Simulation summary

Calculations on Mo1 O8 P2 Ra1 (space group #2) with r²SCAN+U yield a total magnetic moment per atom of 0.0 μB per atom.

Calculations on Ba3 Bi5 In4 K1 La1 (space group #7) with r²SCAN+rVV10 yield a total magnetic moment per atom of 0.0 μB per atom.